According to RPBE ΔSCF on r²SCAN+rVV10 geometries, a surface Ta atom (bonded to H and 10 Ta; level with the adsorbate-free surface's top heavy atom; one of 5 alike) beside reacted Si2H6 (split into H2Si2 (on Ta) and 4 × H (on Ta)) on pristine tantalum (110) substrate (θ = 0.81 nm⁻²) (remark: its lab check passed, but had no case like this; other products may be lower) has a Ta 4f7/2 core-level binding energy (CLBE, Fermi-level reference, aligned to one measured peak) of 21.87 eV and a XPS chemical shift of Ta 4f7/2 from the substrate component of 0.31 eV.
According to PBEsol ΔSCF on r²SCAN+rVV10 geometries, a surface Ta atom (bonded to 3 N, and to O of the adsorbate; level with the adsorbate-free surface's top heavy atom; one of 2 alike) beside reacted HCOOH (split into CH2O (on Ta) and O (on Ta)) on bare θ-TaN(0001), ending in Ta (θ = 1.12 nm⁻²) (remark: its lab check passed, but had no case like this; the surface is metastable, as it has a lower form; its calibration, in a metal, may not carry over; other products may be lower) has a Ta 4f7/2 core-level binding energy (CLBE, Fermi-level reference, aligned to one measured peak) of 22.91 eV.